Hf(CH3NCH2)(N(CH3)2) on the Hf/N termination of HfN(100) by rev-vdW-DF2 (remark: the program warned about an electronic state) -> longest C-N bond length in the adsorbate 1.47 angstrom
a-Si3N4 surface bearing 4.3 NH2 groups and 4.3 NH groups per nm², tetraisopropoxohafnium adsorbed on a full inhibitor layer of acetic acid (bound by AcOH + NH2* → C2H3O2* + NH3; 4.3 per nm²), supercell area 1.16 nm², p_gas = 10 Pa by transition-state theory on ωB97M-V//r²SCAN+rVV10 (remark: not checked against measurements; crowded by its periodic images; one patch of a glass that a learned potential made; the slab has a lower form; with estimated vibrations) -> log10(θ) at adsorption-desorption equilibrium for the intact molecule, 250 °C, reactions ignored -7.5